Cd2TeSe (Cm) (+3% uniaxial strain along [010]) was studied in r²SCAN+D3(BJ), where its mh* (harmonic average over directions) equals 0.243 m_0.
Within r²SCAN+D3(BJ), Ga₂AlBP₄ (Pmm2) (remark: doubtful) is found to have a mh* (harmonic average over directions) of 1.061 m_0.